At the HSE12 level, D019 Fe3Sn in P63/mmc (+0.5% uniaxial strain along [1-100]) shows a computed band-gap energy of 0.00 eV.

According to PET-OMAD-S (machine-learned potential), MgPt5 in Cmmm (+1.5% uniaxial strain along [100]) has an atomic volume of 15.0 A^3/atom.

According to PBEsol, SrCaNCl in P63mc (remark: without LO-TO splitting) has a highest-frequency Γ mode without LO–TO splitting of 481 cm⁻¹.

According to PBEsol, RbScSnBr6 in P312 (remark: doubtful) has a hole effective mass m_h* harmonically averaged over directions of 4.812 m_e.

According to B3LYP+SOC, Hg2Zn3S2Te3 in R3m (+1.5% shear strain between [1-100] and [11-20]) has a computed smallest direct gap of 0.305 eV, an E(ε) − E(0) of 0.341 meV per atom and a tangential stress of 0.314 GPa.

At the TASK level, YGaO3 in R32 (remark: doubtful) shows a hole effective mass m_h* harmonically averaged over directions of 2.004 m_e.

At the SOGGA level, In4N3As in P3m1 (-2.4% uniaxial strain along [0001]) shows a frequency of the lowest Γ-point optical mode (negative values denote imaginary frequencies) of 28.86 cm⁻¹.

At the r2SCAN+D3(BJ) level, SnMoS4 in R3m shows a frequency of the lowest Γ-point optical mode (negative values denote imaginary frequencies) of 11.48 cm⁻¹.

According to r2SCAN, CuAlSn2O6 in R3 (at 8 GPa) has an atomic volume of 10.4 A^3/atom.

According to TASK, Ga2AlB2Sb5 in R3m has a computed band-gap energy of 0.00 eV.

According to MS0, BaSWO6 in P3 has an E_f of -2.16 eV/atom.

According to rSCAN, LaAg3Al2 in P6/mmm has a DOS near E_F (about ±0.4 eV) of 0.523 states/eV per atom.